Simulation summary

compound  space group  case  functional  remark  result
FeNiSi  Pnma, #62  non-spin-polarized  r²SCAN  -  calculated density 7.51 g/cm3; cohesion energy 4.85 eV/atom; total DOS at the Fermi energy 0.815 per eV per atom
LiMn4O8  Cm, #8  -  r²SCAN+U  -  calculated Eg^dir 1.07 eV
W2N3  Cm, #8  bromine dissolved at low concentration  r²SCAN  -  heat of solution of bromine on the nitrogen sublattice 3.28 eV; heat of solution of bromine on the nitrogen sublattice at the solubility limit 4.13 eV; ΔV per Br-for-N substitution 8.8 Å³
NaSi2N3  Cmc2_1, #36  -  DD-RSH-CAM  -  calculated bandgap energy 6.78 eV
Ga8GeO14  Pmc2_1, #26  -  HSE06  -  calculated bandgap energy 3.39 eV
In3CrO6  R-3  -  r²SCAN+U  -  formation enthalpy -2.04 eV/atom
K2NpO4  I4/mmm  -  r²SCAN  -  calculated density 5.17 g/cm3; energy relative to the most stable decomposition products -76 meV/atom; cohesion energy 5.21 eV/atom
Sc5Te2  Cmcm, #63  -  r²SCAN  -  volume per atom 23.1 A^3/atom
Cu2HgSnTeSe3  Cm, #8  -  r²SCAN+rVV10  -  calculated density 6.57 g/cm3; energy relative to the most stable decomposition products 31 meV/atom; cohesion energy 3.14 eV/atom
La3Ga5ZrO14(10-10) surface  P321, #150  -  r²SCAN+rVV10  from the mean of two faces 1.0 eV apart; a learned potential puts a cut that couldn't be used 0.23 J/m² lower  electron affinity χ from a semilocal functional 2.98 eV; depth of the valence band maximum below the vacuum level in semilocal DFT 7.50 eV
Pt3B  P6322  -  r²SCAN  -  elongation of the Wulff shape 1.1; flatness of the Wulff polyhedron 1; percentage area of the main crystallographic form in the equilibrium habit 30 %; mean surface energy of the equilibrium morphology 1.55 J m-2; formation energy at a particle size of 5 nm -0.023 eV/atom; equilibrium crystal shape (ECS) sphericity Ψ 0.97
Pt3In2Sb  Cmcm  -  r²SCAN+rVV10  -  volume per atom 20.1 A^3/atom
NiRhSi2  Pmc2_1, #26  -  r²SCAN  -  calculated density 7.03 g/cm3; energy relative to the most stable decomposition products 0 meV/atom; cohesion energy 5.52 eV/atom; total DOS at the Fermi energy 0.27 per eV per atom
Cu3(AsO4)2  P-1, #2  -  r²SCAN  -  max. atomic moment 0.69 Bohr magnetons; μ_0M_s 0.00 T; min(E_non-FM) − EFM -21 meV per magnetic atom
CaLu2O4  Pnma, #62  Zn interstitial  r²SCAN, against HSE06's band edges  -  donor level below the CBM 1.36 eV; defect acceptor level above the valence band edge 4.71 eV; deepest defect level measured from the nearest band edge 1.36 eV
Cs3(CO3)Cl  R-3c  -  r²SCAN+rVV10  -  volume per atom 25.7 A^3/atom